DFT results

Crystal & Symmetry & System & Functional & Mean radial shift ⟨Δr⟩ of the defect's first neighbours (negative if inward) [Å] & Largest atomic shift in the host crystal [Å] \\
\hline
Rb-Mg-Bi compound RbMgBi & #129 & neutral vacant Mg site (Va_{Mg}), 24-site supercell & DFT-r2SCAN & -0.001 & 0.132 \\
W2MoSe2Te4 & #187 & neutral Se-on-Mo antisite (Se_{Mo}), 36-site supercell & r2SCAN+rVV10 & 0.130 & 0.177 \\
rubidium silver bromide RbAgBr3 & #87 & neutral vacant Br site (Va_{Br}) (4-fold site), 30-site supercell & DFT-r2SCAN & -0.037 & 0.509 \\
V-Ir-Zn compound V2Ir3Zn & #123 & neutral vacant vanadium site (Va_{V}), 24-site supercell & DFT-r2SCAN & -0.072 & 0.263 \\